First-principles data

## Ga6AlNSb6 in Imm2
PBEsol results
calculated E_gap: 0.00 eV

## Pt3Ag5 in Cmmm
HISS results
calculated E_gap: 0.00 eV

## InCr4NiSe8 in F-43m, +1.5% uniaxial strain along [001]
HSE06 results
remark: doubtful: the run may have ended in a false, metastable or unconverged electronic or spin state
calculated E_gap: 0.00 eV

## CaPd5 in F-43m, on the lattice of SrPd5
PBEsol results
average nearest-neighbor distance ⟨dNN⟩: 2.791 angstrom
⟨d⟩ from the Ca site to its 16 NNs: 3.138 angstrom